compound; space group; case; method; remark; result
LuPt2Si; Pnma; isolated P solute atom; r²SCAN; "it replaces Si; with a chemical potential of -1.17 eV for the replaced atom"; solution enthalpy referenced to the pure solute element -0.79 eV
MgO; -; migration of the N_O–V_O pair, singly positive; r²SCAN; -; "migration energy (Em) for three-dimensional transport 2.52 eV; energy of the highest-lying transition state in which the impurity atom moves 2.52 eV"
Li2O13Ti6; C2/m; H interstitial defect; r2SCAN with HSE06 band edges; -; "unpaired electron count at charge +1 0.00; unpaired electron count at charge 0 1; unpaired electron count at charge -1 0.00"
CaIrO6Sc(10-10) surface; P-31c; outermost layer Sc (out of ScIrO2), subsurface 2 O, IrO2 (out of ScIrO2) and 2 O; r²SCAN; -; change in distance of the outermost Sc atoms from the slab midplane on relaxation -0.28 angstrom